Crystal; Case; Theory; Remark; Bond length F-Hf [Å]
fluorinated monoclinic HfO2(-111), with 18.3 F per nm²; "surface F atom (bonded to 2 Hf; 0.2 Å below the adsorbate-free surface's top heavy atom; one of 3 alike) beside intact adsorbed SiH(NMe2)3, coverage 0.76 per nm²"; r2SCAN+rVV10; "the surface is metastable, as it has a lower form; a bond of the surface opens"; 2.14